Task: estimate the PBE result for Co3 Fe1 Mn1 Ni3 (P4mm) (in the MnFePd3Ni3 lattice).
Answer: density of states within about 0.2 eV of the Fermi level 1.085 states/eV per atom, spin polarisation near the Fermi level -64.47 % and largest spin moment on one atom 3.439 μB

Task: estimate the r2SCAN result for Al1 C1 Pr3 (Pm-3m) (remark: doubtful: the cells may be in different spin or electronic states, so their differences needn't come from the stated change).
Answer: density of states within about 0.2 eV of the Fermi level 2.143 states/eV per atom, spin polarisation near the Fermi level 73.73 % and largest spin moment on one atom 1.976 μB

Q: What does PBEsol give for Lu1 Os2 Si2 (I4/mmm)?
A: The density of states within about 0.2 eV of the Fermi level is 0.579 states/eV per atom.

Q: What does SCAN give for Bi1 Lu2 P1 (R-3m)?
A: The density of states within about 0.2 eV of the Fermi level is 0.278 states/eV per atom and the mean Fermi velocity is 6.053 10⁵ m/s.

Q: What does PBEsol give for Hf3ZrN4 (C2/m)?
A: The density of states within about 0.2 eV of the Fermi level is 0.304 states/eV per atom.

Task: estimate the WC result for Co3 Ni3 Pt1 W1 (P-4m2).
Answer: density of states within about 0.2 eV of the Fermi level 1.065 states/eV per atom, spin polarisation near the Fermi level -41.23 % and largest spin moment on one atom 0.924 μB

Q: What does PBE give for Cu3 Mn3 P2 Sb1 (P-6) (remark: not the ground state)?
A: The density of states within about 0.2 eV of the Fermi level is 0.598 states/eV per atom, the spin polarisation near the Fermi level is -16.51 % and the largest spin moment on one atom is 2.771 μB.

Q: What does LDA give for CuSe (F-43m)?
A: The density of states within about 0.2 eV of the Fermi level is 0.731 states/eV per atom, the mean Fermi velocity is 5.759 10⁵ m/s and the energy relative to the P63/mmc structure is -14.05 meV/atom.